First-principles data

[r²SCAN] Li4Mn3HfS8 (R-3m, #166): size of the Hf NMR quadrupolar coupling C_Q = 696 MHz, highest Hf NQR frequency = 149 MHz
[r²SCAN] VCrGa (C2/m, #12): size of the Cr NMR quadrupolar coupling C_Q = 4.10 MHz, highest Cr NQR frequency = 2.29 MHz, V_zz at the Ga nucleus = 5.63 ×10²¹ V/m², asymmetry parameter of the electric field gradient at Ga = 0.00, size of the Ga NMR quadrupolar coupling C_Q = 23.3 MHz, highest Ga NQR frequency = 11.6 MHz
[r²SCAN+U] Ba10CuRu4O20 (I4/m, #87): size of the Ru NMR quadrupolar coupling C_Q = 77.5 MHz, highest Ru NQR frequency = 20.8 MHz
[r²SCAN] In3Ga2F9 (R-3c, #167): size of the Ga NMR quadrupolar coupling C_Q = 6.08 MHz, highest Ga NQR frequency = 3.04 MHz
[r²SCAN+U] Na2Ba6Mn2Ta2O17 (P-3m1, #164): size of the Mn NMR quadrupolar coupling C_Q = 0.891 MHz, highest Mn NQR frequency = 0.267 MHz, V_zz at the Ta nucleus = 0.145 ×10²¹ V/m², asymmetry parameter of the electric field gradient at Ta = 0.00, size of the Ta NMR quadrupolar coupling C_Q = 11.1 MHz, highest Ta NQR frequency = 2.39 MHz
[r²SCAN] Ni5CuGe3 (P63/mcm, #193): size of the Ge NMR quadrupolar coupling C_Q = 37.3 MHz, highest Ge NQR frequency = 6.20 MHz
[r²SCAN] MgPt2O6 (P-31m, #162): size of the O NMR quadrupolar coupling C_Q = 5.92 MHz, highest O NQR frequency = 1.69 MHz
[r²SCAN] Ir3CuGa4 (I4/mmm): size of the Ga NMR quadrupolar coupling C_Q = 27.2 MHz, highest Ga NQR frequency = 13.7 MHz
[r²SCAN+rVV10] C16H14N4OS (P-1, #2): size of the S NMR quadrupolar coupling C_Q = 36.7 MHz, highest S NQR frequency = 20.9 MHz
[r²SCAN] Zr4CuZn (P4/mcc, #124): size of the Cu NMR quadrupolar coupling C_Q = 8.34 MHz, highest Cu NQR frequency = 4.17 MHz, V_zz at the Zn nucleus = 4.52 ×10²¹ V/m², asymmetry parameter of the electric field gradient at Zn = 0.00, size of the Zn NMR quadrupolar coupling C_Q = 13.3 MHz, highest Zn NQR frequency = 4.00 MHz
[r²SCAN+rVV10] BaGaBi3 (Pmn21, #31): size of the Ga NMR quadrupolar coupling C_Q = 11.3 MHz, highest Ga NQR frequency = 6.05 MHz
[r²SCAN] Pd14GaGe (Amm2): size of the Ge NMR quadrupolar coupling C_Q = 29.4 MHz, highest Ge NQR frequency = 4.90 MHz
[r²SCAN] ZnCoON (P4/nmm, #129): size of the Co NMR quadrupolar coupling C_Q = 135 MHz, highest Co NQR frequency = 28.8 MHz, V_zz at the O nucleus = -2.37 ×10²¹ V/m², asymmetry parameter of the electric field gradient at O = 0.22, size of the O NMR quadrupolar coupling C_Q = 1.47 MHz, highest O NQR frequency = 0.436 MHz
[r²SCAN+rVV10] InBrF2 (C2/m): size of the Br NMR quadrupolar coupling C_Q = 222 MHz, highest Br NQR frequency = 113 MHz, V_zz at the F nucleus = 7.90 ×10²¹ V/m², asymmetry parameter of the electric field gradient at F = 0.92
[r²SCAN+rVV10] NaLiAc2Te4 (P2/m, #10): size of the Li NMR quadrupolar coupling C_Q = 0.012 MHz, highest Li NQR frequency = 0.006 MHz
[r²SCAN] FeRhAl2 (P4/mmm, #123): size of the Al NMR quadrupolar coupling C_Q = 1.24 MHz, highest Al NQR frequency = 0.342 MHz